Calculated properties

aqueous oxidation of the Ge-Ge bond of Ge(OGeH3)(GeH3)2-GeH3 (a cluster model of germanium under its native oxide) by peracetic acid, stepwise oxidation mechanism, 3 additional explicit waters, etchant concentration 1 mol/L; ωB97M-V/C-PCM//B3LYP-D4 (remark: this method missed its lab check; the change with temperature is unreliable; probably too high, as this functional overestimates saddles with a long O-O bond; ωB97M-V's barriers for Ge and SiGe are far above those from measured etch rates); log10 of the Eyring rate per bond in s⁻¹ (80 °C, 1 mol/L of etchant) -6.1
aqueous-phase scission of the tantalum–oxygen bond in TaO(OH)2-OTaO(OH)2 (a molecular model for Ta2O5) by the OH⁻ ion, no added explicit waters, c(etchant) = 1 mol dm⁻³, via hydrolysis; LC-ωPBE-D3(BJ)/SMD//B3LYP-D4 (remark: this method missed its lab check; the change with temperature is unreliable; rough, as its top isn't a saddle; the metal has fewer neighbors than in many solids, so may react far more easily than its film; the metal may hold too few waters; with so few waters the barrier may be far off; ωB97M-V's barriers on metals are below measured ones; forms with a further bridge, which can be much lower, were left out); log10 of the Eyring rate per bond in s⁻¹ (80 °C, 1 mol/L of etchant) 2.0
the aqueous cleavage of the Si-O bond of Si(OH)3-OH by OH⁻ with N(CH3)4⁺, 3 further explicit waters, etchant at 1 mol/L, its parts already together, associative path; ωB97M-V/C-PCM//B3LYP-D4 (remark: this method missed its lab check; the change with temperature is unreliable); log10 of the Eyring rate per bond in s⁻¹ (80 °C, 1 mol/L of preassociated etchant) 5.6
silicon nitride wet-etch step in which aqueous F⁻ with NH4⁺ breaks the Si-N bond of the model cluster SiH(OH)2-NHSiH3, explicit solvation by 3 extra waters, 1 molar etchant in preassociated form, associative channel; r²SCAN-D4/SMD//B3LYP-D4 (remark: this method missed its lab check; the change with temperature is unreliable; ωB97M-V's Si-N barriers are far below those from measured etch rates); log10 of the Eyring rate per bond in s⁻¹ (80 °C, 1 mol/L of preassociated etchant) 4.9
aqueous cleavage of the Si-O bond of Si(OH)3-OGe(OH)3 (a cluster model of SiGe's oxide) by HF with H3PO4, explicit solvation by 3 extra waters, 1 molar etchant in preassociated form, associative channel; LC-ωPBE-D3(BJ)/SMD//B3LYP-D4 (remark: this method missed its lab check; the change with temperature is unreliable); log10 of the Eyring rate per bond in s⁻¹ (80 °C, 1 mol/L of preassociated etchant) 2.0; log10 of the Eyring rate per bond in s⁻¹ (160 °C, 1 mol/L of preassociated etchant) 1.6
Ge-Ge bond oxidation of GeH2(OH)-GeH3 (germanium cluster model) by H2O2 with HCl in aqueous solution, 1 mol dm⁻³ preassociated etchant, 3 further water molecules treated explicitly, oxidation in more than one elementary step; r²SCAN-D4/SMD//B3LYP-D4 (remark: this method missed its lab check; the change with temperature is unreliable; ωB97M-V's barriers for Ge and SiGe are far above those from measured etch rates); log10 of the Eyring rate per bond in s⁻¹ (80 °C, 1 mol/L of preassociated etchant) 1.5
the aqueous cleavage of the Si-C bond of Si(OH)F2-CH3 (a cluster model of a low-k organosilicate) by HF with H3O⁺, 3 further explicit waters, etchant at 1 mol/L, its parts already together, associative path; r²SCAN-D4/SMD//B3LYP-D4 (remark: this method missed its lab check; the change with temperature is unreliable); log10 of the Eyring rate per bond in s⁻¹ (80 °C, 1 mol/L of preassociated etchant) -8.8
NH3-promoted aqueous hydrolysis of the Si-H bond of the native-oxide-on-silicon model cluster Si(OSiH3)(SiH3)2-H, 3 extra explicit H2O, [etchant] = 1 M, associative pathway; LC-ωPBE-D3(BJ)/SMD//B3LYP-D4 (remark: this method missed its lab check; the change with temperature is unreliable); log10 of the Eyring rate per bond in s⁻¹ (80 °C, 1 mol/L of etchant) 1.6
aqueous cleavage of the Si-O bond of Si(CH3)(OH)2-OSiH3 (a cluster model of a low-k organosilicate) by acetic acid, 3 extra explicit H2O, [etchant] = 1 M, associative pathway; r²SCAN-D4/SMD//B3LYP-D4 (remark: this method missed its lab check; the change with temperature is unreliable); log10 of the Eyring rate per bond in s⁻¹ (80 °C, 1 mol/L of etchant) -0.8
aqueous-phase scission of the zirconium–oxygen bond in Zr(OH)3-OZr(OH)3 (a molecular model for ZrO2) by the OH⁻ ion, 3 more waters included explicitly, 1 mol dm⁻³ etchant, proceeds by hydrolysis; PBE0-D3(BJ)/SMD//B3LYP-D4 (remark: this method missed its lab check; the change with temperature is unreliable; the metal has fewer neighbors than in many solids, so may react far more easily than its film; the metal may hold too few waters; ωB97M-V's barriers on metals are below measured ones; forms with a further bridge, which can be much lower, were left out); log10 of the Eyring rate per bond in s⁻¹ (80 °C, 1 mol/L of etchant) 6.6
the aqueous cleavage of the Si-N bond of Si(NH2)2(OH)-NHSiH3 (a cluster model of silicon nitride) by H3PO4, 2 further explicit waters, etchant at 1 mol/L, associative path; LC-ωPBE-D3(BJ)/SMD//B3LYP-D4 (remark: this method missed its lab check; the change with temperature is unreliable; probably overstates the barrier, as another protonated group would leave first; another path, with a much lower barrier, may be taken instead; ωB97M-V's Si-N barriers are far below those from measured etch rates); log10 of the Eyring rate per bond in s⁻¹ (80 °C, 1 mol/L of etchant) 7.0; log10 of the Eyring rate per bond in s⁻¹ (160 °C, 1 mol/L of etchant) 8.0
HF-mediated Si–N bond cleavage in the SiF3-NHSiF3 cluster model of SiN_x in water, 3 extra explicit H2O, [etchant] = 1 M, associative pathway; PBE0-D3(BJ)/SMD//B3LYP-D4 (remark: this method missed its lab check; the change with temperature is unreliable; ωB97M-V's Si-N barriers are far below those from measured etch rates); log10 of the Eyring rate per bond in s⁻¹ (80 °C, 1 mol/L of etchant) 7.3
Ge–O bond-breaking reaction in aqueous OH⁻ etching of SiGe oxide, modeled by the Ge(OH)3-OSiH3 cluster, 1 extra explicit H2O, 1 M etchant, associative mechanism; r²SCAN-D4/SMD//B3LYP-D4 (remark: this method missed its lab check; the change with temperature is unreliable; with so few waters the barrier may be far off); log10 of the Eyring rate per bond in s⁻¹ (80 °C, 1 mol/L of etchant) 8.6
the aqueous cleavage of the Si-Si bond of SiH(OH)-SiH2 in the ring SiH(OH)(SiH2)5 (a cluster model of amorphous silicon) by OH⁻, 3 further explicit waters, etchant at 1 mol/L, associative path; LC-ωPBE-D3(BJ)/SMD//B3LYP-D4 (remark: this method missed its lab check; the change with temperature is unreliable); log10 of the Eyring rate per bond in s⁻¹ (80 °C, 1 mol/L of etchant) 4.2
scission of the Sn-O bond of Sn(OH)3-OGa(OH)2(H2O) by H3PO4 in aqueous medium, with Sn(OH)3-OGa(OH)2(H2O) a cluster model of an oxide of In, Ga, Zn or Sn such as IGZO or ITO, microsolvated by 3 extra waters, 1 mol/L etchant, metal binds the entering ligand first; PBE0-D3(BJ)/SMD//B3LYP-D4 (remark: this method missed its lab check; the change with temperature is unreliable; a lower path may exist; the metal has fewer neighbors than in many solids, so may react far more easily than its film; the metal may hold too few waters; ωB97M-V's barriers on metals are below measured ones; forms with a further bridge, which can be much lower, were left out); log10 of the Eyring rate per bond in s⁻¹ (80 °C, 1 mol/L of etchant) 3.5; log10 of the Eyring rate per bond in s⁻¹ (160 °C, 1 mol/L of etchant) 5.1
acid hydrolysis of the Ge–O bond in the GeO2 cluster model Ge(OH)3-OGe(OH)3 by aqueous H3O⁺, 4 extra explicit H2O, [etchant] = 1 M, associative pathway; PBE0-D3(BJ)/SMD//B3LYP-D4 (remark: this method missed its lab check; the change with temperature is unreliable; probably too high, as the hydronium must stay beside the bond); log10 of the Eyring rate per bond in s⁻¹ (80 °C, 1 mol/L of etchant) 4.3; log10 of the Eyring rate per bond in s⁻¹ (160 °C, 1 mol/L of etchant) 3.7
acid hydrolysis of the Ge–O bond in the GeO cluster model Ge(OH)-OGeOH by aqueous H3O⁺, 3 extra explicit H2O, [etchant] = 1 M, associative pathway; LC-ωPBE-D3(BJ)/SMD//B3LYP-D4 (remark: this method missed its lab check; the change with temperature is unreliable); log10 of the Eyring rate per bond in s⁻¹ (80 °C, 1 mol/L of etchant) 6.8; log10 of the Eyring rate per bond in s⁻¹ (160 °C, 1 mol/L of etchant) 5.9
aqueous-phase hydrolysis of the Hf-O linkage by water in the Hf(OH)3-OHf(OH)3 cluster representing HfO2, in water alone, 1 additional explicit solvent water, hydrolytic cleavage; r²SCAN-D4/SMD//B3LYP-D4 (remark: this method missed its lab check; the change with temperature is unreliable; the metal has fewer neighbors than in many solids, so may react far more easily than its film; the metal may hold too few waters; ωB97M-V's barriers on metals are below measured ones; forms with a further bridge, which can be much lower, were left out); log10 of the Eyring rate per bond in s⁻¹ (80 °C, in pure water) 6.6; log10 of the Eyring rate per bond in s⁻¹ (160 °C, in pure water) 7.8
aqueous-phase scission of the zirconium–oxygen bond in Zr(OH)3-OZr(OH)3 (a molecular model for ZrO2) by the H2PO4⁻ ion, microsolvated by 3 extra waters, 1 mol/L etchant, metal binds the entering ligand first; r²SCAN-D4/SMD//B3LYP-D4 (remark: this method missed its lab check; the change with temperature is unreliable; the metal has fewer neighbors than in many solids, so may react far more easily than its film; the metal may hold too few waters; ωB97M-V's barriers on metals are below measured ones; forms with a further bridge, which can be much lower, were left out); log10 of the Eyring rate per bond in s⁻¹ (80 °C, 1 mol/L of etchant) 6.7
the aqueous cleavage of the Si-O bond of Si(OSiH3)2(OH)-OH (a cluster model of SiO2) by HF2⁻ with NH4⁺, 3 further explicit waters, etchant at 1 mol/L, its parts already together, associative path; ωB97M-V/C-PCM//B3LYP-D4 (remark: this method missed its lab check; the change with temperature is unreliable); log10 of the Eyring rate per bond in s⁻¹ (80 °C, 1 mol/L of preassociated etchant) 1.7
Si–O bond cleavage in Si(OSiH3)3-OSiH3 (SiO2 cluster model) by two HF molecules in aqueous solution, explicit solvation by 3 extra waters, 1 molar etchant in preassociated form, associative channel; ωB97M-V/C-PCM//B3LYP-D4 (remark: this method missed its lab check; the change with temperature is unreliable); log10 of the Eyring rate per bond in s⁻¹ (80 °C, 1 mol/L of preassociated etchant) -0.5
aqueous-phase scission of the hafnium–oxygen bond in Hf(OH)3-OHf(OH)3 (a molecular model for HfO2) by the HF2⁻ ion, microsolvated by 4 extra waters, 1 mol/L etchant, metal binds the entering ligand first; ωB97M-V/C-PCM//B3LYP-D4 (remark: this method missed its lab check; the change with temperature is unreliable; the metal has fewer neighbors than in many solids, so may react far more easily than its film; the metal may hold too few waters; ωB97M-V's barriers on metals are below measured ones; forms with a further bridge, which can be much lower, were left out); log10 of the Eyring rate per bond in s⁻¹ (80 °C, 1 mol/L of etchant) 5.4
Ge-Si bond breaking by HF(aq) plus H3O⁺(aq) in SiGe modeled as a Ge(SiH3)2(OH)-SiH3 cluster, 3 extra explicit H2O, [preassociated etchant] = 1 M, direct route, no adduct; ωB97M-V/C-PCM//B3LYP-D4 (remark: this method missed its lab check; the change with temperature is unreliable; ωB97M-V's barriers for Ge and SiGe are far above those from measured etch rates); log10 of the Eyring rate per bond in s⁻¹ (80 °C, 1 mol/L of preassociated etchant) -13.9
HCl-mediated splitting of the Sc–O bond in the Sc(OH)2(H2O)-OSi(OH)3 cluster model of scandium silicate in aqueous media, with 3 extra waters treated explicitly, 1 mol L⁻¹ preassembled etchant, metal first coordinates the incoming group; r²SCAN-D4/SMD//B3LYP-D4 (remark: this method missed its lab check; the change with temperature is unreliable; the metal has fewer neighbors than in many solids, so may react far more easily than its film; the metal may hold too few waters; ωB97M-V's barriers on metals are below measured ones; forms with a further bridge, which can be much lower, were left out); log10 of the Eyring rate per bond in s⁻¹ (80 °C, 1 mol/L of preassociated etchant) 5.1